First-principles data

Pt(111) with its terrace covered by 0.9 Br per nm², etch step *PtBr + *Br → PtBr2(g) (the Pt is an adatom, and takes Br from the terrace), cell area 1.07 nm² | r2SCAN+rVV10 (remark: its electronic state is in doubt) | Bader charge of the reacting Br atom at the transition state -0.22 e